Simulation summary

compound, space group, theory, result
Nb6NiRh, Pm-3, r2SCAN+rVV10, density of states within about 0.2 eV of the Fermi level 0.754 states/eV per atom
dimolybdenum nitride, R-3m, HISS, density of states within about 0.2 eV of the Fermi level 0.390 states/eV per atom; mean Fermi velocity 4.912 10⁵ m/s
CoNiAg4, P4/mmm, TM, density of states within about 0.2 eV of the Fermi level 0.655 states/eV per atom; spin polarisation near the Fermi level -36.82 %; largest spin moment on one atom 1.900 μB
AlMoNiRu, F-43m, r2SCAN+SOC, "density of states within about 0.2 eV of the Fermi level 0.970 states/eV per atom; largest spin moment on one atom 0.637 μB; largest orbital moment on one atom, in size 0.050 μB"